DFT results

With r2SCAN, we obtain for Ba4CdZnP4 (space group Cm) an ε_elec from r2SCAN of 8.91.

Calculations on NaLiCrAs (space group P4/nmm) with r2SCAN yield a computed band gap of 0.2 eV.

With HSE06, we obtain for Na3Au3Sb2 (space group R-3m) a computed band gap of 0.0 eV.

With r²SCAN+rVV10, we obtain for BaZnGeF6 (space group P2_1/m) a G-modulus of 21 GPa and a Young's modulus of elasticity of 54.5 GPa.

With r²SCAN+rVV10 with independent particles and HSE06's gap, where absorption reaches 1 per μm, we obtain for MoO3 (space group Pm) (gap: HSE06, wavelength: 589, thickness: 500) (remark: by direct transitions alone, 2.12 eV above the indirect gap) an E(α = 1 μm⁻¹) of 3.47 eV.

Calculations on Sr2AuSi3 (space group Fmmm) (spin-paired calculation) with r2SCAN yield a volumetric mass density of 5.36 g/cm3, an E_coh of 4.19 eV per atom and a DOS(EF) of 0.11 per eV per atom.

Calculations on xenotime YPO4 (space group I41/amd) with a fit to the RPA's screening (on r²SCAN's bands) yield a screening parameter of 1.47 Å⁻¹.

With HSEsol, we obtain for Te2Cl (space group C2/m) a volume per atom of 32 A^3/atom.

Calculations on NiSe2 (space group Pa-3) (no spin) with r²SCAN+rVV10 yield an E_form of -0.3 eV per atom. Experimentally, NiSe2 (Pa-3) has a formation enthalpy of -115.5 kJ/mol (298.15 K, direct reaction calorimetry).

Calculations on SrGa2P2 (space group R-3m) with HSE06 yield a computed band gap of 0.6 eV.

With HSE06, we obtain for Cs3Mg2F7 (space group I4/mmm) an E_form of -3.2 eV per atom.

Calculations on AgCmO2 (space group R-3m) with r2SCAN yield a volumetric mass density of 8.87 g/cm3, an energy relative to competing phases of 53 meV atom⁻¹ and an E_coh of 5.31 eV per atom.

With r2SCAN, we obtain for Na2Mg3Pb2 (space group Ibam) a volumetric mass density of 4.90 g/cm3, an energy relative to competing phases of -9 meV atom⁻¹, an E_coh of 2.07 eV per atom and a DOS(EF) of 0.012 per eV per atom.

Calculations on BaICl (space group Pnma) with r²SCAN+rVV10 yield a magnetization M of 0.0 μ_B/atom.

Calculations on VCoAs (space group Pnma) with r2SCAN yield an E_form of -0.4 eV per atom.

Calculations on Li2RaZnAs2 (space group P3m1) with r2SCAN yield a magnetization M of 0.0 μ_B/atom.

With r2SCAN, we obtain for Zr2V3Si4 (space group P21/c) a volumetric mass density of 5.56 g/cm3, an energy relative to competing phases of -60 meV atom⁻¹, an E_coh of 5.73 eV per atom and a DOS(EF) of 0.47 per eV per atom.

Calculations on PdCl3 (space group R-3c) with r²SCAN+rVV10 yield a volume per atom of 21 A^3/atom.

Calculations on KAlICl3 (space group Pnma) with r2SCAN yield an ε_elec from r2SCAN of 2.52.

Calculations on Ta3MoS2 (space group P4mm) with r²SCAN+rVV10 yield a volume per atom of 17 A^3/atom.

Calculations on LaAu3 (space group P6_3/mmc) with PBE yield a volume per atom of 23 A^3/atom.

Calculations on LuOBr (space group P4/nmm) with r²SCAN+D4 yield an energy per unit area required to peel a layer from the bulk of 12.5 meV/Å^2.

Calculations on MnThI6 (space group P-31c) with r²SCAN+U+rVV10 (remark: the magnetic order is undecided) yield a maximum local magnetic moment of 4.63 μ_B, a saturation magnetization of 0.00 T and an energy advantage of parallel spin alignment over the best alternative arrangement of 0.0 meV per magnetic atom.

With r2SCAN, we obtain for Lu3RhAg2Sn3 (space group P-62m) an incompressibility of 97 GPa.

Calculations on BaZnO2 (space group I-42d) with HSEsol yield a magnetization M of 0.0 μ_B/atom.

Calculations on Rb2CuBi (space group Cmcm) with HSEsol yield an E_form of -0.3 eV per atom.

Calculations on Y2Th5O13 (space group P1) with r2SCAN yield an E_form of -4.1 eV per atom.

With r²SCAN+rVV10, we obtain for K2PdI3Cl (space group Amm2) a volumetric mass density of 3.92 g/cm3, an energy relative to competing phases of 52 meV atom⁻¹ and an E_coh of 2.91 eV per atom.

Calculations on ReBe2 (space group Fd-3m) with PBE yield a G-modulus of 167 GPa and a Young's modulus of elasticity of 408 GPa.

Calculations on NpIr2Ge2 (space group P4/nmm) with the free ion's multiplets yield an effective paramagnetic moment μ_eff of the isolated f-electron ion at 300 K of 2.9 μ_B.

With r2SCAN, we obtain for YNi8BeSi4 (space group I4/mcm) a volumetric mass density of 6.87 g/cm3, an E_coh of 5.19 eV per atom and a DOS(EF) of 0.617 per eV per atom.

With r²SCAN+U, we obtain for Li2Mn2O5 (space group C2/m) (remark: the magnetic order is undecided) a maximum local magnetic moment of 2.68 μ_B, a saturation magnetization of 0.43 T and an energy advantage of parallel spin alignment over the best alternative arrangement of -16.2 meV per magnetic atom.